## chromous orthosilicate(1 1 1) in Fddd
DFT-r2SCAN results
valence band maximum below the vacuum level: 3.98 eV

## Ru3Te5 in Cmc21
r2SCAN+rVV10 results
D_calc: 8.81 g/cm^3
decomposition energy ΔEd (compound minus competing phases): 84 meV per atom
cohesive energy of the solid: 4.38 eV per atom
N(EF): 0.29 per eV per atom

## LaCuO3 in Pm-3m
DFT-HSE06 results
ΔHf: -1.97 eV per atom

## SrIr5Ge3 in P63/m
DFT-r2SCAN results
magnetization M: 0.00 μB/atom

## TiFeRhGa in F-43m
revTPSS results
ΔHf: -0.69 eV per atom

## BaYCuO3 in Pbcm
r2SCAN+rVV10 results
magnetization M: 0.00 μB/atom

## KSrNbMoO6 in Fddd
DFT-r2SCAN results
G: 110 GPa
elastic modulus (E): 277 GPa

## LaMnHfO5 in P4/nmm
r2SCAN+U results
magnetization M: 0.00 μB/atom